Computed values

* hexagonal Au2ScHgSi2 (P-6m2, No. 187), ε_biax = +1.5% in the (0001) plane: PBEsol cell volume per atom 18.1 Å^3/atom
* Rb3K3TeS2Se3 (R3), +0.75% uniaxial strain along [1-100]: HSE06 cell volume per atom 37.9 Å^3/atom